| Formula | Case | Method | Remark | Result |
|---|---|---|---|---|
| amorphous InGaZnO4 | O atom (bonded to 1 In, 1 Ga and 1 Zn; 3.74 Å from the defect) at an O vacancy (charge +2; the missing O was bonded to 1 In and 3 Zn; nearest metals Zn at 2.2 Å, In at 2.2 Å, Zn at 2.4 Å, Zn at 2.5 Å and Zn at 3.3 Å) | r2SCAN | such values missed their lab check; a learned potential made the glass | quadrupole coupling C_Q of ¹⁷O 4.53 MHz; field-gradient asymmetry η 0.51 |
| a-InGaO (In:Ga = 3:1) | O atom (bonded to 3 In and 1 Ga at 1.86 to 2.25 Å), defect-free, quenched sample 4 | HSE06 on r2SCAN geometries | such values missed their lab check; a learned potential made the glass | quadrupole coupling C_Q of ¹⁷O 3.00 MHz |